DFT results

r2SCAN meta-GGA run on AlGe in F-43m finished: crystallographic density D_x = 3.43 g/cm³, signed distance to the hull of all other phases (positive above) = 266 meV/atom, E_coh = 3.47 eV atom⁻¹, electronic DOS g(E_F) = 0.64 per eV per atom
r2SCAN meta-GGA run on Th5As4Se in Immm finished: phonon-limited resistivity at room temperature along the most conductive direction (r2SCAN) = 18.27 μΩ·cm, resistivity ratio of the least conductive to the most conductive direction at the r2SCAN level = 1.09, phonon-limited resistivity at 77 K from the Ziman formula (r2SCAN) = 3.88 μΩ·cm, phonon-limited (1/ρ)(dρ/dT) at room temperature from r2SCAN = 0.347 % per K, Drude momentum relaxation time at room temperature calculated with r²SCAN = 10.1 fs, r2SCAN plasma frequency = 5.01 eV
Meep, on r²SCAN run on ThRhCd₂ in #63 finished: wire-grid polarizer extinction ratio at 193 nm = 12.3 dB, optical transmission through the wire-grid polarizer (WGP) at 193 nm = 27 %
AMSET without the carriers' screening of phonons (r²SCAN's bands fitted to HSE06's, with spin-orbit coupling) run on Bi2Ga4O9 in P21212, temperature: 900, bands: hse06, carriers: electrons, doping: 19 finished: AMSET electron drift mobility at T = 900 K = 3 cm²/(V s), AMSET electron mobility along the second-best axis at 900 K = 3 cm²/(V s), relative contribution of polar optical phonons to electron scattering in the pure crystal at 900 K = 99 %, Fröhlich scattering rate for electrons in the pristine material at 900 K = 702.3 per ps, AMSET carrier mobility at an n-type doping level of 10¹⁹ cm⁻³ and T = 900 K = 3 cm²/(V s), AMSET n-type conductivity at 900 K for n = 10¹⁹ cm⁻³ = 4 S/cm
r²SCANh run on ZrSn(BO₃)₂ in #148 finished: net magnetization = 0.00 μB per atom
Boltzmann transport with scattering in proportion to the density of states (r²SCAN's bands fitted to HSE06's, with spin-orbit coupling) run on Zn₄Se₃S in #160, temperature: 600, bands: hse06, doping: 19 finished: Seebeck coefficient at 600 K and an electron concentration of 10¹⁹ cm⁻³ (scattering rate proportional to the DOS) = -118 μV K⁻¹, p-type Seebeck coefficient S (10¹⁹ cm⁻³, 600 K, DOS-proportional scattering) = 271 μV K⁻¹
r²SCAN+rVV10 run on Zn8Te7Se in P-42m finished: atomic volume = 27.4 Å^3/atom
HSE06 hybrid DFT run on Ca₃BiP in #221 finished: theoretical direct band gap = 0.58 eV, bandgap calculated with spin–orbit coupling (SOC) = 0.12 eV, crystallographic density D_x = 3.78 g/cm³, signed distance to the hull of all other phases (positive above) = 74 meV/atom